LiF₂H [No. 166], S substituting for F, 1 out of 16; optB86b-vdW; cell spin magnetic moment: 1 μ_B; maximum local spin moment: 0.524 μ_B
bct C [I4/mmm], neutral F interstitial, 32-atom cell; PBE (remark: doubtful: the moment doesn't fit the electron count, so bands are partly filled on this k-mesh); cell spin magnetic moment: 0.565 μ_B; maximum local spin moment: 0.088 μ_B
half-Heusler TaFeSb [F-43m], neutral Fe-on-Sb antisite, 24-atom cell; r2SCAN; cell spin magnetic moment: 3.007 μ_B; maximum local spin moment: 3.056 μ_B
YSb [No. 216], Zr substituting for Y, 1 out of 16; r2SCAN (remark: doubtful); cell spin magnetic moment: 0.496 μ_B; maximum local spin moment: 0.064 μ_B
pyrochlore Y₂Hf₂O₇, In substituting for Hf, 1 out of 8; PBEsol; cell spin magnetic moment: 0.988 μ_B; maximum local spin moment: 0.109 μ_B
ordered Sc₀.₇₅In₀.₂₅N [No. 123], neutral N monovacancy (next to 6 Sc), 32-atom supercell; PBEsol (remark: doubtful); cell spin magnetic moment: 0.407 μ_B; maximum local spin moment: 0.030 μ_B
LuGaO₃ [No. 185], Ti substituting for Lu (site 1 of 2), 1 out of 6; r2SCAN; cell spin magnetic moment: 0.938 μ_B; maximum local spin moment: 0.694 μ_B
ordered W₀.₇₅Mo₀.₂₅S₂ [No. 187], As substituting for S (site 1 of 4), 1 out of 24; PBE (remark: doubtful); cell spin magnetic moment: 0.000 μ_B; maximum local spin moment: 0.000 μ_B
ZnSiN2 [P3m1], neutral N vacancy (next to 3 Si and 1 Zn), 36-atom cell; PBE+D3; cell spin magnetic moment: 1 μ_B; maximum local spin moment: 0.247 μ_B
Sc₄AlInN₆ [No. 12], Cd substituting for Sc (site 1 of 2), 1 out of 8; PBEsol (remark: doubtful: a missing or small moment may come from starting with too little spin, or none); cell spin magnetic moment: 0.000 μ_B; maximum local spin moment: 0.000 μ_B
LiOH [No. 129], neutral Li monovacancy, 48-atom supercell; r²SCAN+D4; cell spin magnetic moment: 1 μ_B; maximum local spin moment: 0.072 μ_B
ZnCr₂O₄ [No. 141], neutral Zn monovacancy, 28-atom supercell; PBE; cell spin magnetic moment: 0.000 μ_B; maximum local spin moment: 2.217 μ_B
W2SSeTe2 [P3m1], neutral W vacancy (next to 3 S and 3 Se), 24-atom cell; LDA; cell spin magnetic moment: 0.003 μ_B; maximum local spin moment: 0.001 μ_B
ordered CdS₀.₈Se₀.₂ [No. 8], N substituting for S (site 1 of 4), 1 out of 12; r2SCAN (remark: doubtful: the moment doesn't fit the electron count, so bands are partly filled on this k-mesh); cell spin magnetic moment: 0.554 μ_B; maximum local spin moment: 0.151 μ_B
Li₂TaSbO₆ [No. 146], Hf substituting for Ta, 1 out of 4; PBEsol; cell spin magnetic moment: 0.997 μ_B; maximum local spin moment: 0.075 μ_B
BaZrO3 [I4/mcm], N substituting for O (site 1 of 2), 1 in 18; LDA; cell spin magnetic moment: 1 μ_B; maximum local spin moment: 0.634 μ_B
c-BN, O substituting for N, 1 out of 27; PBEsol (remark: doubtful); cell spin magnetic moment: 0.408 μ_B; maximum local spin moment: 0.014 μ_B
Ba₄Ti₂PtO₁₀ [No. 64], vanadium substituting for Ti, 1 out of 4; r2SCAN; cell spin magnetic moment: 1 μ_B; maximum local spin moment: 0.688 μ_B
Zn5HgSe2Te4 [P3m1], Sb substituting for Te (site 3 of 4), 25% Sb; PBEsol+D3(BJ) (remark: doubtful); cell spin magnetic moment: 0.100 μ_B; maximum local spin moment: 0.082 μ_B
MgV₂O₆ [No. 12], N substituting for O (3-fold site), doped with 8.33% nitrogen; PBEsol; cell spin magnetic moment: 1 μ_B; maximum local spin moment: 0.524 μ_B
In₆P₅As [No. 21], neutral interstitial P, 24-atom supercell; PBE (remark: doubtful); cell spin magnetic moment: 0.428 μ_B; maximum local spin moment: 0.054 μ_B
ordered Ge₀.₂₅Si₀.₇₅O₂ [No. 65], neutral Si monovacancy (site 1 of 2), 24-atom supercell; LDA (remark: doubtful: the moment doesn't fit the electron count, so bands are partly filled on this k-mesh); cell spin magnetic moment: 3.623 μ_B; maximum local spin moment: 0.498 μ_B
rhombohedral BaTiO3 [R3m], neutral Ba vacancy, 35-atom cell; PBE (remark: doubtful: the moment doesn't fit the electron count, so bands are partly filled on this k-mesh); cell spin magnetic moment: 1.87 μ_B; maximum local spin moment: 0.131 μ_B
CsLiH₄SO₅ [No. 8], neutral H monovacancy (site 2 of 3), 24-atom supercell; PBE+D3(BJ); cell spin magnetic moment: 1 μ_B; maximum local spin moment: 0.161 μ_B